PBEsol predicts that Pt4Cd3Al [I4/mmm] has an energy of formation of -0.49 eV/atom.